Calculated properties

[r²SCAN with HSE06 band edges] KBOF2 in #14, potassium vacancy defect, site 4e at 0.1 0.09 0.43 (remark: further charges may be stable): number of unpaired electrons in the 0 charge state = 1, number of unpaired electrons in the -1 charge state = 0.00
[r²SCAN with HSE06 band edges] Cu2ZnGeSe2S2 in #31, chromium-for-zinc substitution (remark: further charges may be stable): number of unpaired electrons in the +1 charge state = 3, number of unpaired electrons in the 0 charge state = 4, number of unpaired electrons in the -1 charge state = 5
[r²SCAN+rVV10 with HSE06 band edges] rock-salt BaSe in Fm-3m, interstitial Ba (remark: further charges may be stable): number of unpaired electrons in the +2 charge state = 0.00, number of unpaired electrons in the +1 charge state = 1
[r²SCAN with HSE06 band edges] CaH2P2O7 in #15, sodium-for-calcium substitution (remark: further charges may be stable): number of unpaired electrons in the 0 charge state = 1, number of unpaired electrons in the -1 charge state = 0.00
[r²SCAN with HSE06 band edges] KBH4 in #137, germanium-for-boron substitution: number of unpaired electrons in the +1 charge state = 0.00, number of unpaired electrons in the 0 charge state = 1, number of unpaired electrons in the -1 charge state = 0.00
[r²SCAN with HSE06 band edges] AgZnPO4 in P21/c, Zn on Ag's site (remark: further charges may be stable): number of unpaired electrons in the +1 charge state = 0.00, number of unpaired electrons in the 0 charge state = 1
[r²SCAN with HSE06 band edges] copper magnesium gallium selenide (CuMg2GaSe4) in #121, manganese-for-magnesium substitution (remark: Its formation energy is below zero at every Fermi level, so either the crystal takes up this defect in bulk, or a competing phase that would limit it isn't listed): number of unpaired electrons in the 0 charge state = 5
[r²SCAN with HSE06 band edges] lithium niobium oxide (LiNbO2) in #160, oxygen vacancy defect, site 3a at 0 0 0.59: number of unpaired electrons in the 0 charge state = 0.00, number of unpaired electrons in the -1 charge state = 1
[r²SCAN+rVV10 with HSE06 band edges] AgAuCl4 in C2/c, interstitial Au (remark: further charges may be stable): number of unpaired electrons in the +1 charge state = 0.00, number of unpaired electrons in the 0 charge state = 1
[r²SCAN with HSE06 band edges] Ba4Nb2TeO12 in #160, niobium vacancy defect, site 3a at 0 0 0.29 (remark: further charges may be stable): number of unpaired electrons in the +1 charge state = 0.00, number of unpaired electrons in the 0 charge state = 1, number of unpaired electrons in the -5 charge state = 0.00
[r²SCAN with HSE06 band edges] hafnium niobium oxide (HfNb3O6) in #148, niobium vacancy defect (remark: further charges may be stable): number of unpaired electrons in the +1 charge state = 0.00, number of unpaired electrons in the 0 charge state = 1, number of unpaired electrons in the -1 charge state = 2, number of unpaired electrons in the -2 charge state = 1, number of unpaired electrons in the -3 charge state = 0.00
[r²SCAN with HSE06 band edges] beryllium oxide (BeO) in #136, nitrogen-for-oxygen substitution: number of unpaired electrons in the +1 charge state = 2, number of unpaired electrons in the 0 charge state = 1, number of unpaired electrons in the -1 charge state = 0.00
[r²SCAN with HSE06 band edges] ordered Cd0.75Zn0.25O in #31, manganese-for-zinc substitution (remark: further charges may be stable; Its formation energy is below zero at every Fermi level, so either the crystal takes up this defect in bulk, or a competing phase that would limit it isn't listed): number of unpaired electrons in the +3 charge state = 2, number of unpaired electrons in the +2 charge state = 3, number of unpaired electrons in the +1 charge state = 4
[r²SCAN with HSE06 band edges] ordered In0.125Al0.875N in #8, nitrogen self-interstitial: number of unpaired electrons in the +2 charge state = 1, number of unpaired electrons in the 0 charge state = 1, number of unpaired electrons in the -1 charge state = 0.00
[r²SCAN+rVV10 with HSE06 band edges] Sr4As2O in #139, iron-for-strontium substitution, site 4c at 0 0.5 0: number of unpaired electrons in the +1 charge state = 5, number of unpaired electrons in the 0 charge state = 4, number of unpaired electrons in the -1 charge state = 3
[r²SCAN with HSE06 band edges] arsenopyrite-type RuSbS, fluorine-for-sulfur substitution: number of unpaired electrons in the +1 charge state = 0.00, number of unpaired electrons in the 0 charge state = 1, number of unpaired electrons in the -1 charge state = 0.00
[r²SCAN with HSE06 band edges] Lu3Ga5O12 garnet, nitrogen-for-oxygen substitution: number of unpaired electrons in the +3 charge state = 2, number of unpaired electrons in the +2 charge state = 1, number of unpaired electrons in the +1 charge state = 0.00, number of unpaired electrons in the 0 charge state = 1, number of unpaired electrons in the -1 charge state = 0.00
[r²SCAN with HSE06 band edges] magnesium hafnium oxide (Mg2HfO4) in #12, manganese-for-hafnium substitution (remark: further charges may be stable): number of unpaired electrons in the 0 charge state = 3, number of unpaired electrons in the -1 charge state = 4, number of unpaired electrons in the -2 charge state = 5
[r²SCAN with HSE06 band edges] ilmenite-type ZnSnO3 in #148, nitrogen-for-oxygen substitution: number of unpaired electrons in the +3 charge state = 0.00, number of unpaired electrons in the +1 charge state = 2, number of unpaired electrons in the 0 charge state = 1, number of unpaired electrons in the -1 charge state = 0.00
[r²SCAN with HSE06 band edges] ErMoO4Cl in #12, chlorine vacancy defect (remark: further charges may be stable): number of unpaired electrons in the +1 charge state = 0.00, number of unpaired electrons in the 0 charge state = 1
[r²SCAN with HSE06 band edges] Al2SiO5 in #58, silicon self-interstitial: number of unpaired electrons in the -3 charge state = 1
[r²SCAN with HSE06 band edges] monoclinic Cu2GeS3 in Cc, Sb on Ge's site (remark: further charges may be stable): number of unpaired electrons in the 0 charge state = 1, number of unpaired electrons in the -1 charge state = 0.00
[r²SCAN with HSE06 band edges] C in #227, tungsten interstitial defect: number of unpaired electrons in the +2 charge state = 0.00, number of unpaired electrons in the 0 charge state = 0.00, number of unpaired electrons in the -1 charge state = 1, number of unpaired electrons in the -2 charge state = 0.00
[r²SCAN with HSE06 band edges] MgGeTeO6 in #163, aluminum-for-magnesium substitution (remark: further charges may be stable): number of unpaired electrons in the +1 charge state = 0.00, number of unpaired electrons in the 0 charge state = 1